- Mg-Ag-Al-Ga compound Mg8Ag6AlGa [I4/mmm, #139]: r2SCAN+rVV10 (remark: doubtful: the cell and its end members may not have kept one structure) energy of mixing ΔE_mix (reference states: Mg4Ag3Ga and Mg4Ag3Al, both in space group P4/mmm) 2.194 meV atom⁻¹